compound & symmetry & case & method & remark & result \\
\hline
hexagonal GeYZn & P63/mmc & (11-28) facet & DFT-r2SCAN & - & work function 3.9 eV \\
tetragonal Mn2Au(001)/hexagonal WC(10-10) interface & - & - & r2SCAN+rVV10 & - & work of separation 3.78 J/m²; shortest distance across 1.87 Å; contact potential -1.60 eV \\
orthorhombic CsS(101)/orthorhombic CaBr2(010) heterostructure, coincidence cell 2 & - & - & r2SCAN+rVV10 with HSE06 band edges & - & valence offset (film less substrate) 4.48 eV; conduction offset (film less substrate) 1.30 eV \\
In(101)/LiF(001) (rock salt structure) & - & - & r2SCAN+rVV10 & - & spacing 3.23 Å \\
fcc Ag(110)/monoclinic NbSe3(001) interface & - & - & r2SCAN+rVV10 & - & work of separation 1.07 J/m²; shortest distance across 2.57 Å; contact potential -1.10 eV \\
bilayer PtS2 & - & - & r2SCAN+rVV10 & - & normal stiffness 41.6 GPa/nm; shear stiffness 39.8 GPa/nm; gap between the layers' outermost nuclei 2.74 Å \\
tetragonal Sn(100)/bcc Cs(111) interface, coincidence cell 3 & - & - & r2SCAN+rVV10 & - & work of separation 0.822 J/m²; shortest distance across 3.58 Å; contact potential 2.21 eV \\
rhombohedral NaTmS2(10-11)/orthorhombic BaSi2O5(100) interface, coincidence cell 2 & - & - & r2SCAN+rVV10 & - & work of separation 0.544 J/m²; shortest distance across 2.36 Å; interface dipole 1.19 eV \\
tetragonal As4Mo5 & I4/m & anion: As & DFT-r2SCAN & - & energy of hydrolysis to AsH3 0.18 eV per H₂O \\
tetragonal V3B2(201) on a tetragonal CuBSe2(101) substrate, coincidence cell 2 & - & - & r2SCAN+rVV10 with HSE06 band edges & this method failed a lab check: a barrier's change between two metals on one substrate & electron barrier 1.21 eV; hole barrier 1.13 eV \\
HfS2 on Mo0.75W0.25Se2 & - & - & r2SCAN+rVV10 with HSE06 band edges & - & electron barrier from the lower sheet into the upper -1.08 eV \\
rock-salt MgO(100)/tetragonal NiF2(100) interface & - & - & r2SCAN+rVV10 & - & work of separation 1.32 J/m²; shortest distance across 1.96 Å; interface dipole -0.979 eV \\
monoclinic BiO2(100)/hexagonal GaN(11-20) interface & - & - & r2SCAN+rVV10 & - & work of separation 1.00 J/m²; shortest distance across 2.01 Å; interface dipole -1.65 eV \\
P-4m2 AlInP2(100) [zincblende (110)] on Fm-3m Mg2Si(111) & - & - & r2SCAN+rVV10 with HSE06 band edges & - & valence offset (film less substrate) -0.683 eV; conduction offset (film less substrate) 0.966 eV \\
tetragonal WSi2(110)/rhombohedral MgTiO3(0001) interface & - & - & r2SCAN+rVV10 & this method failed a lab check: work of separation & work of separation 0.771 J/m² \\
Co(0001) on NaCl(001) (rock salt structure) & - & - & r2SCAN+rVV10 & this method failed a lab check: a work of adhesion's change between two substrates & work of separation 0.430 J/m²; work of adhesion (at most twice the metal's surface energy) 0.432 J/m²; contact angle 146 degrees \\